Simulation summary

MACE-MPA-0 (machine-learned potential) predicts that AlInO3 [R3c] has a G_VRH of 91.25 GPa, a Young's modulus (Voigt–Reuss–Hill average) of 231.6 GPa, an elastic constant C11 of 344.3 GPa, an elastic constant C12 of 148.3 GPa, an elastic constant C13 of 84.70 GPa and an elastic constant C33 of 231.4 GPa.
EAM (force field) gives Mo3W5 [P4/mmm] a bulk modulus of 290 GPa.
HISS predicts that Y5O7 [C2/m] (uniaxial strain ε = +1.5% along [010]) has a computed electronic band gap of 0.00 eV.
HSE06 hybrid DFT predicts that SnCdSeTe [P63mc] (remark: doubtful: it includes the strain energy of another functional's geometry) has a formation energy per atom of -0.36 eV atom⁻¹.
r2SCAN meta-GGA predicts that Si7Ge2Sn5 [R3m] has a cell length a of 4.160 Å, a length of lattice vector c of 71.35 Å, a ρ_calc of 4.358 g/cm3, a ⟨d_NN⟩ of 2.477 Å, a minimum first-shell distance around Si of 2.344 Å and a largest Si–ligand distance in the first coordination shell of 2.597 Å.
r2SCAN meta-GGA predicts that AlCo5 [Amm2] (FM ordering) (remark: doubtful: it includes the strain energy of another functional's geometry) has a formation energy per atom of -0.08 eV atom⁻¹.
MACE-MPA-0 (machine-learned potential) predicts that CuCo2 [I4/mcm] has a formation energy per atom of 0.39 eV atom⁻¹.
M06 gives CaZrSeO6 [P312] (+1.6% biaxial strain in the (11-20) plane) a computed direct band gap of 4.829 eV.
PET-OMat-S (machine-learned potential) predicts that VNi2Al [Fm-3m] has a bulk modulus of 180 GPa.
WC predicts that AlGaFe [I4mm] has a bulk modulus of 158 GPa.
HSE06+D3(BJ) predicts that Pt3Zr2S3Se7 [P3m1] (remark: doubtful: the smearing may have much effect on the result) has a computed electronic band gap of 0.18 eV.
r2SCAN+D4 predicts that ZnCuO2 [I41/amd] (remark: doubtful: it includes the strain energy of another functional's geometry) has a formation energy per atom of -1.12 eV atom⁻¹.
PET-MAD-S 1.6 (machine-learned potential) gives Y3AgAs2Te2 [P-4m2] a lowest zone-centre optic mode frequency (negative when imaginary) of 14.71 1/cm.
MS2 predicts that Cr8Al [I4/mmm] (-0.5% uniaxial strain along [001]) has an electronic density of states near the Fermi level (within about 0.2 eV) of 0.665 states/eV per atom.
rev-vdW-DF2 gives Ga4S3Se2Te [Cm] (constrained to the In4S3Se2Te lattice) a ⟨d_NN⟩ of 2.455 Å and a d_avg (Ga site to first-shell neighbours) of 2.691 Å.
MACE-MPA-0 (machine-learned potential) predicts that Al2Co3Cu [P4/mmm] has a bulk modulus of 182 GPa.